## ordered Zr₀.₂₅Ti₀.₇₅N (I4/mmm), O_N defect (next to 4 Ti and 2 Zr), on 1 of 16 sublattice sites
MACE-MPA-0 (machine-learned potential) results
substitution energy E_sub: -1.79 eV

## hexagonal zinc sulphide, Ta_Zn defect, on 1 of 18 sublattice sites
PBEsol+SOC results
remark: doubtful: the moment doesn't fit the electron count, so bands are partly filled on this k-mesh
total spin moment m_s of the cell: 2.676 μ_B
maximum site-projected spin moment: 1.382 μ_B
maximum absolute local orbital moment: 0.271 μ_B

## Ag1 Li4 Lu1 (P6/mmm)
HSE06 results
remark: doubtful: the cell and its end members may not have kept one structure
mixing energy relative to LuAg₅ and LuLi₅ in the C2/m structure: -47.01 meV atom⁻¹

## FeIr4Al3 (P4/mmm), neutral Fe vacancy, 32-atom cell
rVV10 results
density of states N(E) averaged over approximately E_F ± 0.4 eV: 0.325 states/eV per atom
spin polarisation near the Fermi level: -16.10 %
total spin moment m_s of the cell: 12.53 μ_B
maximum site-projected spin moment: 3.177 μ_B

## O6 Sc2 Zn3 (R3m), neutral Vac_Zn defect (site 2 of 3), simulation box of 44 atoms
DD-RSH-CAM results
remark: doubtful
calculated largest spacing between adjacent energy levels near the Fermi level: 2.825 eV
calculated energy of the lowest unoccupied state relative to the highest occupied state: 2.825 eV

## In2Al3P4Sb (R3m), (11-20) surface, 8.2 Å film
LDA results
calculated lowest direct bandgap: 1.287 eV

## Co2 Ge2 Sc1 Zn1 (P3̄m1), Ni_Co defect, on 1 of 12 sublattice sites
LDA results
remark: doubtful: it includes the strain energy of another functional's geometry
substitution energy E_sub: -0.16 eV

## Cu4 Mn1 Se4 (I4̄2m)
TM results
calculated bandgap energy: 0.00 eV

## Co1 Cr5 (Cmmm)
MEAM (force field) results
remark: without LO-TO splitting
highest phonon wavenumber at q = 0 (without LO–TO splitting): 258 1/cm

## Ba1 F12 Rh2 (P1̄), neutral Vac_F defect (site 5 of 6), simulation box of 30 atoms
r²SCAN+rVV10 results
calculated largest spacing between adjacent energy levels near the Fermi level: 0.609 eV
calculated energy of the lowest unoccupied state relative to the highest occupied state: 0.111 eV

## Hf2PdCu2 (P4/mbm), Ag substituting for Pd, 1 in 6
PET-OMat-S (machine-learned potential) results
substitution energy E_sub: 1.09 eV

## Ge1 Hf1 Ta1 (Pnma)
BEEF-vdW results
density of states N(E) averaged over approximately E_F ± 0.4 eV: 0.507 states/eV per atom

## C1 V1 Zr2 (P6₃/mmc), (112̄0) facet, 8.0 Å slab
r2SCAN results
remark: doubtful: the cells may differ in a second way, such as a distortion that only some of them made, so their differences needn't come from the stated change
maximum site-projected spin moment: 2.206 μ_B

## Cl6 Li1 Rb1 Sn1 (P312), (112̄0) facet, 9.7 Å slab
r²SCAN+D3(BJ) results
VBM depth below vacuum: 6.86 eV

## Al2 Ga1 Ni4 Y1 (R3̄m), (101̄0) facet, 4.6 Å slab
r²SCAN+rVV10 results
density of states N(E) averaged over approximately E_F ± 0.2 eV: 0.604 states/eV per atom

## C1 Cu1 Hf3 (Cmcm), (110) facet, 9.5 Å slab
r2SCAN results
vacuum work function: 3.22 eV

## Mg2 O8 Sn3 (C2/m)
WC results
volume: 12.9 Å³ per atom

## Co1 Ga1 Ru1 Ta1 (F4̄3m), neutral Vac_Ru defect, pure-element reservoirs, 32-atom supercell
MACE-MPA-0 (machine-learned potential) results
formation energy E_f: 1.31 eV

## V4C2Si (Cmcm), Ge substituting for Si, 1 in 6
r2SCAN results
substitution energy E_sub: 0.46 eV

## HfMoO4 (Cmmm), (100) surface, 13.4 Å film
HSE06 results
remark: doubtful
calculated bandgap energy: 0.49 eV

## TiCu3Al2 (P63/mmc), (10-10) surface, 7.1 Å film
r²SCAN+rVV10 results
vacuum work function: 4.41 eV

## As5 La1 Y4 (C2/m), (110) facet, 7.8 Å slab
r2SCAN results
average nearest-neighbor distance: 2.741 Å
z_max − z_min of the slab's atomic positions: 7.071 Å
shortest interatomic distance: 2.611 Å

## La2Ni3Pd2Au2 (Fmm2)
HSE06 results
formation energy: -0.56 eV per atom

## dysprosium vanadate (I4₁/a), (001) facet, 5.6 Å slab
PBEsol results
net spin moment: 0.83 Bohr magnetons per atom

## Sc4GeTe4 (C2/m), Bi substituting for Te (4-fold site), 1 in 24
HSE06 results
substitution energy E_sub: 2.25 eV

## Cr1 Ge1 Ta1 (P6̄2m)
r2SCAN results
volume: 14.4 Å³ per atom

## C1 N5 Nb4 V2 (P3m1)
r²SCAN+D3(BJ)-ATM results
density of states N(E) averaged over approximately E_F ± 0.4 eV: 0.325 states/eV per atom

## Cu1 Pt3 (P4/mmm), (110) facet, 3.9 Å slab
PET-OMAD-S (machine-learned potential) results
specific surface energy: 2.15 J m-2

## Bi2 Ga2 Sb2 Te9 (C2/m), nanosheet, 1L nanosheet
HISS results
calculated lowest direct bandgap: 0.915 eV

## Ba1 Ir2 Sn2 (P4/nmm), (100) facet, 9.1 Å slab
HSE06 results
vacuum work function: 3.57 eV

## As2 Au1 Cs5 (R3̄m), Ni_Au defect, on 1 of 4 sublattice sites
PBEsol+SOC results
total spin moment m_s of the cell: 0.996 μ_B
maximum site-projected spin moment: 0.602 μ_B
maximum absolute local orbital moment: 0.207 μ_B

## Ag2HgSiSe3Te (Cm), (010) surface, 16.7 Å film
vdW-DF2 results
VBM depth below vacuum: 5.73 eV